[r²SCAN] substitutional C at the O site with added H near the interface between amorphous Al₂O₃ and bixbyite In₂O₃(001), z = 0.4 Å into amorphous Al₂O₃, with z = 0 at interface 1 (remark: one site in one model; one charge is only metastable; the passivant doesn't stay bonded at the defect; the defect moves or rebonds away from this site; includes a wider rearrangement of the stack; an unsure charge correction; the same calculation in HSE06 missed its lab check): transition level above valence band of bixbyite In2O3 (+5/+4) = 3.01 eV